| Crystal | Symmetry | Case | Theory | Remark | Result |
|---|---|---|---|---|---|
| gaseous RuH(iPr-amd)(CO)2 | - | name: dicarbonyl(N,N'-diisopropylacetamidinato)hydridoruthenium | PBE0-D3(BJ)//ωB97X-D3(BJ) | not checked against measurements | vertical ionization energy 7.17 eV; adiabatic ionisation potential (AIP) 6.93 eV; E(neutral) − E(anion) with both at the neutral equilibrium geometry 0.58 eV; electron affinity E(optimized neutral) − E(optimized anion) 0.88 eV; anion vertical electron detachment energy (VEDE) 1.62 eV |
| glassy CaMgSi2O6 | - | reaction Ca-O + HF → Ca-F + H-O of one molecule with one Ca-O bond, single typical site, bond length 2.43 Å, first shell of target Ca: 7 O, of leaving O: 1 Si and 3 Ca, angles to the bond at O: 105°, 110°, 117° | rev-vdW-DF2 on r2SCAN+rVV10 geometries | the same calculation in r2SCAN+rVV10 missed its lab check on reaction energies; a learned potential made the glass; other bonds change too; the search is unsure in glasses with a metal | reaction energy ΔE referenced to the isolated molecule and the bare glass, negative if favorable -0.01 eV |
| 4H-silicon carbide | - | S substituting for C complexed with B substituting for Si, 4H polytype, charge 0, spin 1/2, on the hexagonal site of C and the hexagonal site of Si, about Cs symmetry, nucleus: Si with 4 C at 1.88 to 1.89 Å, 3.1 Å from the atom with the most spin, mean of 2 alike | r2SCAN on HSE06 geometries | the cell is far too small for this state; sensitive to the k-mesh | integrated spin magnetization in the atom's Voronoi volume 0.017 electrons |
| a-SiO2 with 1.4 free OH/nm² | - | ligand transfer O* + PF5 → O-PF4* + F*, which hands F to a top Si atom (originally bonded to 4 O), 1.45 nm^2 surface supercell | ωB97M-V//r2SCAN+rVV10 | not checked against measurements; one patch of a glass that a learned potential made; other bonds change too; the site is in a strained three-membered ring; the surface is metastable, as it has a lower form | reaction energy referenced to the separated reactants -2.11 eV |
| amorphous In-Ga-Zn-O (In:Ga:Zn = 3:2:1) | - | In atom (bonded to 6 O at 2.10 to 2.43 Å), defect-free, melt-quenched sample 7 | r2SCAN meta-GGA | such values missed their lab check, which had only other elements; a learned potential made the glass | ¹¹⁵In NMR quadrupolar coupling parameter C_Q 292 MHz; electric field gradient asymmetry parameter 0.70 |
| gallium nitride | - | Ga monovacancy complexed with Be substituting for Ga, net spin moment: 1 μB for charge +1, 0 μB for charge 0, metastable defect configuration for charge 0 | HSE06 hybrid DFT | the same atoms are lower as another defect; such values missed their lab check | relaxation energy in charge state +1, from the equilibrium geometry of charge state 0 0.68 eV; Huang–Rhys factor for lattice relaxation after the charge-state change 0 → +1, evaluated in charge state +1 15; effective harmonic phonon energy of the q = +1 potential energy curve in the +1/0 configuration coordinate diagram 41 meV; relaxation energy in charge state 0, from the equilibrium geometry of charge state +1 0.70 eV; Huang–Rhys factor for lattice relaxation after the charge-state change +1 → 0, evaluated in charge state 0 15; effective harmonic phonon energy of the q = 0 potential energy curve in the +1/0 configuration coordinate diagram 43 meV |
| Ce in place of Zn at the 180° domain wall on (21-30) in wurtzite ZnO | - | an IDB* with a kink every 2½ cells, whose step moves those kinks, charge +2, one defect per 89 Å² of wall | r2SCAN on r2SCAN+rVV10 geometries | not checked against measurements; one structure has almost no gap; uncorrected for its images' field, which can attract the wall | binding energy of the defect to the domain wall, positive for attraction 0.247 eV; abs(E_domain 1 − E_domain 2) of the defect 0.000 eV |
| a Ge dangling bond (backed by two Si and one Ge) near the interface of SiO2 on relaxed Si0.25Ge0.75(001) | - | 1.4 Å into the Si0.25Ge0.75 from interface 1, total charge 0, reaction: Ge• + HCl → Ge-Cl + H | RPBE + transition-state theory with a kT/h prefactor | one path at one site in one model; the released atom ends up bonded, not free; not checked against measurements | log10(k_forward [s⁻¹]), ZPE included, at 125 °C 6.2; log10(k_forward [s⁻¹]), ZPE included, at 400 °C 9.2; log10(k_rev/s⁻¹) with zero-point energy correction at 125 °C 2.5; log10(k_rev/s⁻¹) with zero-point energy correction at 400 °C 7.0 |
| O-site vacancy in amorphous quaternary In–Ga–Zn–O, In:Ga:Zn = 10:1:1 | - | EF at CBM, ½O2 as reference state, 177-atom structure no. 1 | DD-PBE0 | a learned potential made the glass; not checked against measurements | formation energy at the most stable site in charge state +2 1.68 eV |
| adsorbed AlI on CoAl(110) (mixed Al/Co termination, O precoverage 6.6 nm⁻²) | - | cell cross-section 0.91 nm^2 | r2SCAN+rVV10//rev-vdW-DF2 | the same calculation in rev-vdW-DF2 missed its lab check on clean surfaces; the energy of spin polarization is rev-vdW-DF2's; the slab's lower magnetic state isn't used | adsorption energy, with more negative values meaning stronger binding -4.32 eV; adsorption energy difference from the bare surface (positive if weaker) -0.71 eV |
| aluminum nitride | - | S substituting for N complexed with Li substituting for Al, charge 0, spin 1/2, about Cs symmetry, nucleus: N with 4 Al at 1.89 to 1.90 Å, 2.88 Å from the atom with the most spin | HSE06 hybrid DFT | - | smallest-magnitude principal value of the ¹⁴N hyperfine tensor 0.43 MHz; intermediate-magnitude principal value of the ¹⁴N hyperfine tensor 0.47 MHz; A(¹⁴N) principal value (largest in magnitude) 6.72 MHz; core-polarization correction to the ¹⁴N Fermi-contact hyperfine coupling -1.91 MHz |
| sodium chloride | Fm-3m | brittle cleavage parallel to the (100) crystallographic plane, cleavage across an interplanar gap of 2.80 Å, exposing Na and Cl atoms on each side | r2SCAN meta-GGA | not checked against measurements | displacement jump at peak traction 0.39 angstrom |
| CH3CHI adsorbed on Ir(111) with an F precoverage of 11.6 nm⁻² | - | cell cross-section 1.03 nm^2 | optB88-vdW//rev-vdW-DF2 | the same calculation in rev-vdW-DF2 missed its lab check on clean surfaces | formation energy relative to CH4(g), HI(g) and H2(g) -0.80 eV |
| BN | F-43m | Be on B's site next to C on N's site, charge -1, spin 1/2, about C3v symmetry, nucleus: C with 3 B at 1.55 Å and 1 Be at 1.82 Å, part of the defect and with the most spin | PBEsol on HSE06 geometries | - | ¹³C Fermi contact term a 28.6 MHz; anisotropic ¹³C HFC A_aniso (A∥ = A_iso + 2A_aniso) 55.4 MHz; integrated spin magnetization in the atom's Voronoi volume 0.499 electrons |
| amorphous ternary oxide containing indium and zinc in a mole ratio of 1 to 2 | - | O atom (neighbours Zn at 1.95 Å (which has 4 O), In at 2.08 Å (4 O), In at 2.19 Å (5 O), Zn at 2.29 Å (5 O); 2.65 Å from the defect) at an O vacancy holding one H (charge -1; as H on metal; the missing O was bonded to 3 In and 2 Zn; nearest metals In at 1.8 Å, Zn at 2.1 Å, In at 2.3 Å, In at 2.8 Å and Zn at 2.9 Å) | HSE06 ΔSCF on r2SCAN geometries | not checked against measurements; a learned potential made the glass; it may ionize in a larger cell; metals trap two of the electrons, and in HSE06 such forms are almost never as stable as charge +1; without the cell's charged background, about 0.2 eV higher per unit of positive charge | ΔBE(O 1s) relative to the O mean in the defect-free film 0.49 eV |
| Si(100)-(2×1), with one H on each dimer atom, after adsorbing 5.1 HF per nm² | - | removal of one surface atom as SiF4(g), 1.18 nm² cell | RPBE//r2SCAN+rVV10 | not checked against measurements; a rebuilt layer, which a real surface needn't reach; an upper bound | E_removal (easiest site found, any ligands from the surface) 1.99 eV |
| niobium nitride | P-6m2 | interstitial Os (Os_i) diffusion | PBEsol on r2SCAN geometries | not checked against measurements | Em in the (001) plane 1.32 eV; barrier to long-range 3D migration 2.51 eV; solution energy at the highest saddle point, relative to bulk Os 13.27 eV |
| pristine platinum (111) substrate | - | N atom (in H3N2; bonded to H and N, and to 2 Pt of the surface) of the adsorbed product of the step N2H4 → NHNH2* + H* (N2H4 dissociates at a bond to H), adsorbed at an areal density of 0.94/nm² | RPBE ΔSCF on r2SCAN+rVV10 geometries | the program warned about the relaxation's electronic state; the product may have lower forms | N 1s core-level binding energy (CLBE, Fermi-level reference, aligned to one measured peak) 399.56 eV |
| amorphous ternary oxide containing indium and gallium in a mole ratio of 2 to 1 | - | In atom (bonded to 6 O; 3.64 Å from the defect) at an O vacancy holding two H (charge 0; as two H on metals; the missing O was bonded to 2 In and 2 Ga; nearest metals Ga at 2.0 Å, Ga at 2.0 Å, In at 2.6 Å, In at 2.6 Å and Ga at 3.5 Å) | HSE06 on r2SCAN geometries | such values missed their lab check, which had only other elements; a learned potential made the glass | ¹¹⁵In NMR quadrupolar coupling parameter C_Q 176 MHz |
| Al3Ni5 | Cmmm | random substitution of aluminum by nickel, 17% of Al sites or 6.2 defects per 100 total sites, initial magnetic moments parallel | DFT (PBEsol) | - | site-averaged absolute magnetic moment 0.00 Bohr magnetons; maximum absolute atomic magnetic moment 0.24 Bohr magnetons |
| titanium disilicide | Fddd | Si monovacancy complexed with an interstitial C atom, a < b < c | r2SCAN meta-GGA | - | relaxation volume in a 192-site supercell -1.4 Å3; nearest defect atom–Si distance 1.92 angstrom; offset of the C atom from the centre of the vacant lattice site 1.73 angstrom; Bader net charge of the carbon atom forming the defect -2.54 e |
| amorphous ternary oxide containing indium and gallium in a mole ratio of 1 to 1 | - | O atom (bonded to 1 In and 2 Ga; 3.14 Å from the defect) at an O vacancy holding one H (charge +1; as H on metal; the missing O was bonded to 1 In and 2 Ga; nearest metals Ga at 1.9 Å, In at 2.3 Å, Ga at 2.8 Å, In at 3.5 Å and In at 3.6 Å) | LAK on r2SCAN geometries | such values missed their lab check; a learned potential made the glass | NQCC C_Q for ¹⁷O -5.48 MHz |
| H2O on CO/Mo(321) at a precoverage of 9.0 CO/nm² | - | cell cross-section 1.11 nm^2 | rev-vdW-DF2 | the layer rearranges into a higher form than its reference, and a lower one may exist; the layer has a lower arrangement that the search missed; the search may have missed a lower arrangement of the layer | shortest adsorbate-to-substrate O–Mo bond distance 2.19 angstrom; O–H bond length in the adsorbate 0.99 angstrom |
| t-BaTiO3(001) (space group P4mm) between VN(001) electrodes in short circuit | - | 16 cation planes thick, ending in TiO2 below and BaO above, rock-salt VN strained to fit the film, abrupt single-domain model, at the bottom electrode | r2SCAN+rVV10 | this method missed its lab check; carriers spilled into the film in r2SCAN+rVV10, so barriers and fields reflect a pinned band edge, not the interface; includes any change in the interface's bonding | ferroelectric modulation of the electron barrier height (polarisation away from minus towards the electrode) -0.07 eV; effective screening length λ -0.009 angstrom |